Computed values

Calculations on the N–Si complex (N_O–Si_Y) in bixbyite Y2O3 (charge +1, C1 symmetry, local vibrational mode: the highest of 5, shared by the defect's Si and N) with RPBE at r2SCAN's lattice (remark: its lab check passed, but had no case like this) yield a harmonic frequency of 752 cm-1.

Calculations on the Mg–Si complex (Mg_In–Si_In) in zinc-blende InP (charge 0, Cs symmetry, local vibrational mode: the 2nd highest of 12 found about its light atoms) with PBEsol at r2SCAN's lattice (remark: further local modes may be missing) yield a harmonic mode frequency ω (64-site supercell, Brillouin zone sampled at one point) of 399 cm-1.

With r2SCAN+rVV10, we obtain for a gain peak (mostly the O-H stretch of weakly hydrogen-bonded OH bonded to Si) in the infrared difference spectrum (after less before, reacting groups only, field normal to the surface, 20 cm-1 line width) of the step O-H* + HfCl4 → O-HfCl3* + HCl on (101) surface of α-cristobalite SiO2 with 4.9 Q³ silanols/nm² (1.6 nm² per periodic cell) (remark: such values missed their lab check in r2SCAN+rVV10; the product may have lower forms) a harmonic vibrational frequency of 3777 cm-1.

With r2SCAN, we obtain for the B–H complex (B_Si–H_i) in 3C-SiC (3C polytype, charge 0, C3v symmetry, local vibrational mode: the highest of 2, mainly a stretch of C-H) a harmonic frequency of 3088 cm-1, a wavenumber ν̃ in the harmonic approximation for ²H on the defect's H site of 2252 cm-1 and a harmonic wavenumber for ¹²C → ¹³C isotopic substitution at a site 1.09 Å from the H atom of the defect of 3081 cm-1.